First-principles data

* Ga3InSSe3 in P3m1: PBE+D3(BJ) m_h* (harmonic average over directions) 0.233 m0, Voigt–Reuss–Hill shear modulus 18.02 GPa, E_VRH 45.14 GPa, C11 86.80 GPa, C12 23.85 GPa
* MgO3Ti in P4mm: LDA (remark: doubtful) m_h* (harmonic average over directions) 1.531 m0
* PPbS3 in P21/c: LDA m_h* (harmonic average over directions) 0.934 m0
* O4SZn in F-43m: LDA (remark: doubtful) m_h* (harmonic average over directions) 5.745 m0
* Ba3O9Ti2Zr in Pmm2, at 1.5 GPa: PBEsol (remark: doubtful) m_h* (harmonic average over directions) 1.265 m0
* GaLiSSe in I212121: PBEsol m_h* (harmonic average over directions) 0.483 m0
* InN4ScY2 in Pmmm, +6.75% shear strain between [100] and [010]: PBE m_h* (harmonic average over directions) 0.323 m0, strain energy 24.16 meV per atom, σ_shear 8.408 GPa
* GeO6SnZn2 in R3: PBE (remark: doubtful) m_h* (harmonic average over directions) 2.759 m0